Computed values

formula	system	functional	remark	base-10 logarithm of the forward reaction rate (s⁻¹ per vacant site) for the gaseous reactant at 1 Torr and 100 °C	base-10 logarithm of the forward reaction rate (s⁻¹ per vacant site) for the gaseous reactant at 1 Torr and 200 °C	base-10 logarithm of the forward reaction rate (s⁻¹ per vacant site) for the gaseous reactant at 1 Torr and 300 °C	base-10 logarithm of the forward reaction rate (s⁻¹ per vacant site) for the gaseous reactant at 1 Torr and 400 °C	decadic logarithm of the unimolecular rate constant (s⁻¹) for reaction of the adsorbed complex at 100 °C	decadic logarithm of the unimolecular rate constant (s⁻¹) for reaction of the adsorbed complex at 200 °C
α-cristobalite SiO₂(101) with a single-silanol density of 4.9 nm⁻²	reaction OH* + phenol → OPh* + H2O (surface group's replacement), lateral cell size 1.63 nm²	transition-state theory on r²SCAN+rVV10	not checked against measurements	-7.0	-5.6	-4.6	-3.9	-6.7	-2.7